Ru(0001): SiH₂OC(CH₃)(CHC(CH₃)(O))* -> SiHOC(CH₃)(CHC(CH₃)(O))* + H* / r2SCAN+rVV10//rev-vdW-DF2 (remark: the same calculation in rev-vdW-DF2 missed its lab check) / reaction barrier measured from the adsorbed reactant: 0.09 eV
loss of one F atom from adsorbed BF₃ to the Ir(211) surface, leaving BF₂* and F* / r2SCAN+rVV10//rev-vdW-DF2 (remark: the same calculation in rev-vdW-DF2 missed its lab check) / reaction barrier measured from the adsorbed reactant: 0.29 eV / transition-state energy relative to the gas-phase reactant: -0.08 eV
aluminum–ligand bond scission Al(N(CH₃)₂)Cl₂* → AlCl₂* + N(CH₃)₂* on Al/Ir-terminated IrAl(110) / optB88-vdW//rev-vdW-DF2 (remark: the same calculation in rev-vdW-DF2 missed its lab check) / reaction barrier measured from the adsorbed reactant: 1.00 eV / transition-state energy relative to the gas-phase reactant: -1.62 eV
dissociation of adsorbed ScCl₂ into adsorbed ScCl and Cl on the Al/Sc-terminated Al₃Sc(111) surface / RPBE//rev-vdW-DF2 (remark: the top lies below the separated reactants or products) / reaction barrier measured from the adsorbed reactant: 0.90 eV
the reaction HF* → F* + H* on Rh(111) precovered with 13.9 F per nm², 1.01 nm² cell / RPBE//rev-vdW-DF2 (remark: an adsorbed state may be short-lived; the reactant is unbound in this method, so this means little) / reaction barrier measured from the adsorbed reactant: 2.38 eV
dissociation of adsorbed CH₃NCH₂ into adsorbed CH₃NCH and H on the Al/Co-terminated CoAl(110) surface / rev-vdW-DF2 (remark: this method missed its lab check) / reaction barrier measured from the adsorbed reactant: 0.05 eV / transition-state energy relative to the gas-phase reactant: -1.96 eV
Al(CH₃)₂* → Al(CH₃)* + CH₃* on Mo(111) / r2SCAN+rVV10//rev-vdW-DF2 (remark: the same calculation in rev-vdW-DF2 missed its lab check) / reaction barrier measured from the adsorbed reactant: 0.36 eV
surface reaction cyclo[CH(SiI)CHCHCHCH]* → (C5H5)* + SiI* over the Si-terminated (10-12) plane of NbSi₂ / RPBE//rev-vdW-DF2 (remark: the barrier may be too low, as DFT didn't follow the whole path) / reaction barrier measured from the adsorbed reactant: 0.40 eV
splitting of chemisorbed Co(C₂H₄) into a cobalt adatom and adsorbed C₂H₄ on Co(0001) / rev-vdW-DF2 (remark: this method missed its lab check; the saddle has no imaginary mode on a rigid slab) / reaction barrier measured from the adsorbed reactant: 0.26 eV
F atom transfer from adsorbed SiFN(CH₃)₂ to the Si-terminated (112) surface of tetragonal WSi₂, leaving SiN(CH₃)₂* / RPBE//rev-vdW-DF2 / reaction barrier measured from the adsorbed reactant: 0.71 eV
reaction cyclo[CH2CH2CH2CH2CH]* → cyclo[CH2CH2CH2CHCH]* + H* on Si-terminated TiSi(210) (axes b < c < a) / RPBE//rev-vdW-DF2 / reaction barrier measured from the adsorbed reactant: 0.65 eV
the reaction RuH2(PF3)2* → RuH(PF3)2* + H* on Al-terminated RuAl(100) / r2SCAN+rVV10//rev-vdW-DF2 (remark: the same calculation in rev-vdW-DF2 missed its lab check) / reaction barrier measured from the adsorbed reactant: 1.38 eV
the reaction SiHF3* → SiHF2* + F* on Si-terminated C49-TiSi2(021) (axes a < c < b) / optB88-vdW//rev-vdW-DF2 (remark: the same calculation in rev-vdW-DF2 missed its lab check) / reaction barrier measured from the adsorbed reactant: 0.56 eV / transition-state energy relative to the gas-phase reactant: 0.29 eV
the reaction SiHCH2CHCH2* → SiCH2CHCH2* + H* on Si-terminated CoSi2(111) / rev-vdW-DF2 (remark: this method missed its lab check) / reaction barrier measured from the adsorbed reactant: 0.91 eV
the reaction CH2NCH* → CH2NC* + H* on Ni/Si-terminated NiSi(010) (axes b < a < c) / rev-vdW-DF2 (remark: this method missed its lab check) / reaction barrier measured from the adsorbed reactant: 1.18 eV
Ta(NH₂)I* → Ta(HI)(NH)* on the N-terminated ε-TaN(10-11) surface / rev-vdW-DF2 (remark: this method missed its lab check) / reaction barrier measured from the adsorbed reactant: 2.43 eV
reaction H2* → 2 H* on Al/Ni-terminated NiAl(110) precovered with 8.5 O per nm², 0.94 nm² cell / RPBE//rev-vdW-DF2 / reaction barrier measured from the adsorbed reactant: 0.52 eV / reverse Ea relative to isolated adsorbed products: 0.22 eV / transition-state energy relative to the gas-phase reactant: 0.54 eV / TS energy shift, covered minus clean surface, gas-referenced: 0.16 eV
Mo(NH₂)Br(ad) → Mo(HBr)(NH)(ad) step on the Mo/N termination of β-Mo₂N(001) / rev-vdW-DF2 (remark: this method missed its lab check; the program warned about an electronic state; only an estimate, as no saddle converged) / reaction barrier measured from the adsorbed reactant: 2.78 eV
AlHI₂(ads) → AlHI(ads) + I(ads) on Al-terminated Al₃Ti(110) / RPBE//rev-vdW-DF2 / reaction barrier measured from the adsorbed reactant: 0.24 eV / transition-state energy relative to the gas-phase reactant: -1.28 eV
the reaction C2H6* → 2 CH3* on Hf/N-terminated HfN(100) / RPBE//rev-vdW-DF2 (remark: the program warned about an electronic state; the reactant is unbound in this method, so this means little) / reaction barrier measured from the adsorbed reactant: 2.52 eV
loss of one H atom from adsorbed CH₃CH₂CH₂CH₃ to the W(110) surface, leaving CH₃CH₂CH₂CH₂* and H* / optB88-vdW//rev-vdW-DF2 (remark: the same calculation in rev-vdW-DF2 missed its lab check) / reaction barrier measured from the adsorbed reactant: 0.76 eV / transition-state energy relative to the gas-phase reactant: 0.21 eV
AlH(CH₃)₂I(ads) → AlH(CH₃)₂(ads) + I(ads) on Al-terminated Al₃Ta(110) / optB88-vdW//rev-vdW-DF2 (remark: the same calculation in rev-vdW-DF2 missed its lab check; the barrier may be too low, as DFT didn't follow the whole path) / reaction barrier measured from the adsorbed reactant: 0.59 eV
Cl transfer from adsorbed cyclo[C(CH₂CH₃)(SiCl₃)CHCHCHCH] to the Si-terminated IrSi(011) surface (indexed with b < a < c) to form adsorbed cyclo[C(CH₂CH₃)(SiCl₂)CHCHCHCH] / RPBE//rev-vdW-DF2 / reaction barrier measured from the adsorbed reactant: 2.37 eV / transition-state energy relative to the gas-phase reactant: 2.27 eV
elementary step CH₃CH(CH₃)N* + * → CH₃C(CH₃)N* + H* on θ-CuAl₂(001) with Al termination / rev-vdW-DF2 (remark: this method missed its lab check) / reaction barrier measured from the adsorbed reactant: 1.02 eV
dissociation of adsorbed CH₃CH(CH₃)NCCH into adsorbed CH₃C(CH₃)NCCH and H on the Co/Si-terminated CoSi(100) surface / rev-vdW-DF2 (remark: this method missed its lab check) / reaction barrier measured from the adsorbed reactant: 1.04 eV
the reaction (CH3)3CN* → CH3C(CH2)(CH3)N* + H* on Mo/Si-terminated tetragonal MoSi2(110) / optB88-vdW//rev-vdW-DF2 (remark: the same calculation in rev-vdW-DF2 missed its lab check) / reaction barrier measured from the adsorbed reactant: 1.21 eV
dissociation of adsorbed SiH₃N(CH₃)₂ into adsorbed N(CH₃)₂ and SiH₃ on the Si-terminated Mo₃Si(110) surface / RPBE//rev-vdW-DF2 (remark: the barrier may be too low, as DFT didn't follow the whole path) / reaction barrier measured from the adsorbed reactant: 1.60 eV / transition-state energy relative to the gas-phase reactant: 0.49 eV
dissociation of adsorbed TiNF₃ into adsorbed TiNF₂ and F on the N/Ti-terminated TiN(100) surface / optB88-vdW//rev-vdW-DF2 (remark: the same calculation in rev-vdW-DF2 missed its lab check) / reaction barrier measured from the adsorbed reactant: 1.41 eV
loss of one O atom from adsorbed CH₂C(O)O to the Pt(111) surface, leaving CH₂CO* and O* / r2SCAN+rVV10//rev-vdW-DF2 (remark: the same calculation in rev-vdW-DF2 missed its lab check) / reaction barrier measured from the adsorbed reactant: 1.07 eV
loss of one O atom from adsorbed CF₃C(O)CC(O)CF₂O to the Cu(111) surface, leaving CF₂C(O)CC(CF₃)O* and O* / optB88-vdW//rev-vdW-DF2 (remark: the same calculation in rev-vdW-DF2 missed its lab check) / reaction barrier measured from the adsorbed reactant: 1.41 eV